When Cl on C's site next to interstitial F in 4H-SiC (P63mc) (4H polytype, charge +2, on the C site with 4 Si at 1.89 Å) is calculated with r2SCAN meta-GGA (remark: such values missed their lab check), the initial-state C 1s binding-energy shift from the perfect crystal (one atom 3.7 Å from the defect's centre, the lower in value of 2 sorts there) is 0.60 eV and the initial-state C 1s binding-energy shift from the perfect crystal (mean over 2 atoms 3.7 Å from the defect's centre, the higher in value of 2 sorts there) is 0.86 eV. When a surface O atom (bonded to H and Si, and to Hf of the adsorbate; donating an H bond to O; 0.8 Å below the adsorbate-free surface's top heavy atom) beside the adsorbed product of the step O-H* + HfCl4 → O-HfCl3* + HCl on amorphous SiO2 bearing 4.1 OH groups per square nanometer (surface coverage 0.69 nm⁻²) is calculated with PBEsol ΔSCF on r2SCAN+rVV10 geometries (remark: its lab check passed, but had no case like this; one small patch, and a learned potential made the glass; the surface is metastable, as it has a lower form; the product may have lower forms), the core-level O 1s binding energy (from the vacuum level of the adsorbate-free surface, calibrated to one measured line) is 539.46 eV and the core-level O 1s binding-energy shift (relative to the substrate's own line) is 1.30 eV. When restructured hydroxylated hexagonal La2O3(0001) carrying OH, following ligand exchange of 2.5 OH nm⁻² for Cl (1.20 nm^2 surface supercell) is calculated with r2SCAN+rVV10 (remark: from a provisional projection), the mean ICOHP of the intact back bonds to O before the modification (surface La bonded to 1 Cl of the added atoms) is -3.00 eV and the mean ICOHP of the intact back bonds to O after the modification (surface La bonded to 1 Cl of the added atoms) is -3.10 eV. When a Ga atom (with a share of the trapped electrons; neighbours O at 1.90, 1.91 and 1.95 Å; nearest metal In at 2.95 Å; 1.38 Å from the defect) at an O vacancy (charge 0; the missing O was bonded to 3 In and 1 Ga; nearest metals Ga at 1.4 Å, In at 1.9 Å, In at 2.2 Å, In at 2.6 Å and Ga at 3.4 Å) in am-InGaZnO4 is calculated with r2SCAN meta-GGA (remark: not checked against measurements; a learned potential made the glass; with the core hole its sign may differ), the initial-state Ga 1s binding-energy shift (relative to its element's mean in the defect-free film) is 0.45 eV and the initial-state Ga 1s binding-energy shift (relative to the same atom without the defect) is 0.13 eV.